Simulation summary

We ran r²SCAN+U on Ag1 Ca1 Cl6 Mn1 (P3̄1c, trigonal) and found that its principal component of the electric field gradient at the silver site is -0.87 ×10²¹ V/m², its electric field gradient asymmetry η at the silver nucleus is 0.00, its principal component of the electric field gradient at the calcium site is 1.04 ×10²¹ V/m², its electric field gradient asymmetry η at the calcium nucleus is 0.00, its Ca quadrupolar coupling constant CQ (absolute value) is 1.02 MHz and its highest nuclear quadrupole resonance frequency of calcium is 0.219 MHz. We ran r2SCAN on Co1 Mg1 P1 (P4/nmm, tetragonal) and found that its principal component of the electric field gradient at the magnesium site is -1.35 ×10²¹ V/m², its electric field gradient asymmetry η at the magnesium nucleus is 0.00, its Mg quadrupolar coupling constant CQ (absolute value) is 6.51 MHz, its highest nuclear quadrupole resonance frequency of magnesium is 1.95 MHz, its principal component of the electric field gradient at the cobalt site is -0.90 ×10²¹ V/m² and its electric field gradient asymmetry η at the cobalt nucleus is 0.00. When Bi2 Pt1 Rh1 (P3̄m1, trigonal) is calculated with r2SCAN, the principal component of the electric field gradient at the rhodium site is -3.07 ×10²¹ V/m², the electric field gradient asymmetry η at the rhodium nucleus is 0.00, the principal component of the electric field gradient at the bismuth site is 12.2 ×10²¹ V/m², the electric field gradient asymmetry η at the bismuth nucleus is 0.00, the Bi quadrupolar coupling constant CQ (absolute value) is 124 MHz and the highest nuclear quadrupole resonance frequency of bismuth is 20.7 MHz. We ran r2SCAN on BaPt4Ga4 (P42/nmc) and found that its principal component of the electric field gradient at the barium site is -7.52 ×10²¹ V/m², its electric field gradient asymmetry η at the barium nucleus is 0.00, its Ba quadrupolar coupling constant CQ (absolute value) is 42.9 MHz, its highest nuclear quadrupole resonance frequency of barium is 21.5 MHz, its principal component of the electric field gradient at the gallium site is 2.35 ×10²¹ V/m² and its electric field gradient asymmetry η at the gallium nucleus is 0.22. When Nb1 Ti1 Zn1 (C2/m, monoclinic) is calculated with r2SCAN, the principal component of the electric field gradient at the titanium site is 1.29 ×10²¹ V/m², the electric field gradient asymmetry η at the titanium nucleus is 0.63, the Ti quadrupolar coupling constant CQ (absolute value) is 7.69 MHz, the highest nuclear quadrupole resonance frequency of titanium is 1.58 MHz, the principal component of the electric field gradient at the niobium site is -2.80 ×10²¹ V/m² and the electric field gradient asymmetry η at the niobium nucleus is 0.77. When YCo2GeSi (I4mm) is calculated with r2SCAN, the principal component of the electric field gradient at the yttrium site is -2.23 ×10²¹ V/m², the electric field gradient asymmetry η at the yttrium nucleus is 0.00, the principal component of the electric field gradient at the cobalt site is -3.62 ×10²¹ V/m², the electric field gradient asymmetry η at the cobalt nucleus is 0.27, the Co quadrupolar coupling constant CQ (absolute value) is 36.8 MHz and the highest nuclear quadrupole resonance frequency of cobalt is 7.82 MHz. When Ag1 Hf4 S8 (R3̄m, rhombohedral) is calculated with r2SCAN, the principal component of the electric field gradient at the silver site is -1.78 ×10²¹ V/m² and the electric field gradient asymmetry η at the silver nucleus is 0.00. When As1 Hf1 Ni5 (P4/mmm, tetragonal) is calculated with r2SCAN, the principal component of the electric field gradient at the hafnium site is 2.53 ×10²¹ V/m², the electric field gradient asymmetry η at the hafnium nucleus is 0.00, the Hf quadrupolar coupling constant CQ (absolute value) is 206 MHz, the highest nuclear quadrupole resonance frequency of hafnium is 44.2 MHz, the principal component of the electric field gradient at the arsenic site is 8.26 ×10²¹ V/m² and the electric field gradient asymmetry η at the arsenic nucleus is 0.00. We ran r2SCAN on Ni2 Sb2 Sc1 Zr1 (I4̄2d, tetragonal) and found that its principal component of the electric field gradient at the scandium site is -0.06 ×10²¹ V/m², its electric field gradient asymmetry η at the scandium nucleus is 0.00, its Sc quadrupolar coupling constant CQ (absolute value) is 0.295 MHz, its highest nuclear quadrupole resonance frequency of scandium is 0.063 MHz, its principal component of the electric field gradient at the zirconium site is 0.18 ×10²¹ V/m² and its electric field gradient asymmetry η at the zirconium nucleus is 0.00. When Ca2 Ga4 Ir3 Ru1 (P4̄m2, tetragonal) is calculated with r2SCAN, the principal component of the electric field gradient at the calcium site is 0.07 ×10²¹ V/m², the electric field gradient asymmetry η at the calcium nucleus is 0.51, the Ca quadrupolar coupling constant CQ (absolute value) is 0.071 MHz, the highest nuclear quadrupole resonance frequency of calcium is 0.015 MHz, the principal component of the electric field gradient at the ruthenium site is 7.61 ×10²¹ V/m² and the electric field gradient asymmetry η at the ruthenium nucleus is 0.00. We ran r2SCAN on Co1 Ga1 V2 (P4/mmm, tetragonal) and found that its principal component of the electric field gradient at the vanadium site is -2.72 ×10²¹ V/m², its electric field gradient asymmetry η at the vanadium nucleus is 0.45, its V quadrupolar coupling constant CQ (absolute value) is 3.42 MHz, its highest nuclear quadrupole resonance frequency of vanadium is 0.718 MHz, its principal component of the electric field gradient at the cobalt site is -4.33 ×10²¹ V/m² and its electric field gradient asymmetry η at the cobalt nucleus is 0.00. We ran r2SCAN on Ir1 Sc3 Te2 Zr3 (P6̄2m, hexagonal) and found that its principal component of the electric field gradient at the scandium site is -2.62 ×10²¹ V/m², its electric field gradient asymmetry η at the scandium nucleus is 0.47, its Sc quadrupolar coupling constant CQ (absolute value) is 14.0 MHz, its highest nuclear quadrupole resonance frequency of scandium is 2.92 MHz, its principal component of the electric field gradient at the zirconium site is 5.12 ×10²¹ V/m² and its electric field gradient asymmetry η at the zirconium nucleus is 0.95. When Bi1 La6 Se3 Sn2 (C2/m, monoclinic) is calculated with r²SCAN+rVV10, the principal component of the electric field gradient at the tin site is 0.77 ×10²¹ V/m², the electric field gradient asymmetry η at the tin nucleus is 0.08, the principal component of the electric field gradient at the bismuth site is 5.48 ×10²¹ V/m², the electric field gradient asymmetry η at the bismuth nucleus is 0.51, the Bi quadrupolar coupling constant CQ (absolute value) is 55.9 MHz and the highest nuclear quadrupole resonance frequency of bismuth is 9.11 MHz. We ran r2SCAN on Ga3 Hf2 (P4/m, tetragonal) and found that its principal component of the electric field gradient at the hafnium site is -12.8 ×10²¹ V/m², its electric field gradient asymmetry η at the hafnium nucleus is 0.56, its Hf quadrupolar coupling constant CQ (absolute value) is 1043 MHz and its highest nuclear quadrupole resonance frequency of hafnium is 216 MHz. We ran r2SCAN on Ce₄CNH₂ (P2/m, monoclinic) and found that its principal component of the electric field gradient at the carbon site is -0.12 ×10²¹ V/m², its electric field gradient asymmetry η at the carbon nucleus is 0.93, its principal component of the electric field gradient at the nitrogen site is -0.19 ×10²¹ V/m², its electric field gradient asymmetry η at the nitrogen nucleus is 0.23, its N quadrupolar coupling constant CQ (absolute value) is 0.095 MHz and its highest nuclear quadrupole resonance frequency of nitrogen is 0.076 MHz. We ran r²SCAN+U+rVV10 on NiCo5O12 (P-1) and found that its principal component of the electric field gradient at the nickel site is -2.84 ×10²¹ V/m², its electric field gradient asymmetry η at the nickel nucleus is 0.19, its Ni quadrupolar coupling constant CQ (absolute value) is 11.1 MHz and its highest nuclear quadrupole resonance frequency of nickel is 5.59 MHz.